Calculated properties

Formula & Functional & Remark & Migration energy of the substitutional arsenic–iridium vacancy complex [eV] \\
\hline
As diffusion in bulk fcc Ir & GGA-PBEsol & the same calculation in r2SCAN missed its lab check & 2.11 \\